First-principles data

near-interface O vacancy in GeO$_2$/Ge(001), 0.4 Å into the a-GeO$_2$ from interface 1
functional: DFT-HSE06
remark: one site in one model; shallow levels aren't counted
stable charge state throughout the Ge band gap: 0.00 e

Sb-for-Ge substitution at the (Ge2O)≡Ge• dangling-bond site near HfO$_2$ on Ge(001), 0.3 Å deep in Ge, interface 2, bottom Ge(001)/HfO$_2$ interface
functional: DFT-r2SCAN
remark: one site in one model; shallow levels aren't counted
stable charge state throughout the Ge band gap: 0.00 e

V_Si near the interface of a pseudomorphic Ge film on Si(001), 7.5 Å into Si from interface 1, 4-fold Si-coordinated site
functional: DFT-r2SCAN
remark: one site in one model; shallow levels aren't counted
stable charge state throughout the Ge band gap: -2 e

near-interface O vacancy in SiO$_2$/Ge(001), 4.0 Å deep in the a-SiO$_2$ layer measured from interface 2, bonded to 2 Si
functional: TASK
remark: one site in one model; shallow levels aren't counted
stable charge state throughout the Ge band gap: 0.00 e